Compound & Symmetry & System & Functional & Remark & Result \\
\hline
RuVNb$_4$ & Cmmm, orthorhombic & - & r²SCAN & - & average distance from V to its 8 nearest neighbors 2.739 angstrom \\
InNi$_4$Zr & F$\bar{4}$3m, cubic & substitutional Co on the Ni site (Co$_{\mathrm{Ni}}$), 1 of 16 replaced & HSE06 & doubtful: it includes the strain energy of another functional's geometry & substitutional energy 0.90 eV \\
PtRh$_4$Mg$_5$ & P4/mmm, tetragonal & - & PBEsol & - & volume per atom 14.7 Å3/atom \\
HfAg$_2$RbCsSe$_4$ & P2, monoclinic & substitutional Sc on the Hf site (Sc$_{\mathrm{Hf}}$), 1 of 4 replaced & r²SCAN & - & substitutional energy 0.62 eV \\
VTi$_3$C$_2$ & P6$_3$/mmc, hexagonal & neutral vanadium on the Ti site (6-fold site), 48 atoms/cell & HISS & doubtful: the cells may differ in a second way, such as a distortion that only some of them made, so their differences needn't come from the stated change & DOS within ~0.4 eV of E$_F$ 0.378 states/eV per atom \\
ZnCaAsH & R$\bar{3}$m, rhombohedral & neutral As on the Zn site (As$_{\mathrm{Zn}}$), 56-atom supercell, elemental reference states & r2SCAN+D3(BJ) & - & defect formation enthalpy ΔH$_f$ 2.31 eV \\
Mg4LaY & F-43m & In substituting for Mg, 1 in 32 & PET-MAD-S 1.6 (machine-learned potential) & - & substitutional energy -1.09 eV \\
Cu$_4$Co & - & (0001)-oriented film, ~10 Å slab cut parallel to the {111} planes of the cubic parent structure & rVV10+SOC & - & magnetic moment 0.28 μ_B/atom \\
CdMgS$_2$ (010) surface & Cm, monoclinic & 6.1 Å slab & PET-MAD-S 1.6 (machine-learned potential) & - & E$_{surf}$ 0.61 J m-2 \\
Al$_4$GaInSb$_6$ & Cm, monoclinic & - & PBEsol+D3 & - & calculated band gap 0.60 eV \\
AuNaCs$_2$F$_6$ & I4/mmm, tetragonal & substitutional S on the F site (S$_{\mathrm{F}}$) (6-fold site), 1 of 18 replaced & OFR2 & - & total magnetic moment per cell 1 Bohr magnetons; maximum site-projected spin moment 0.490 Bohr magnetons \\
K$_5$RbAs$_2$ & P3m1, trigonal & - & GW (G0W0@r2SCAN) & - & calculated minimum direct band gap 0.771 eV \\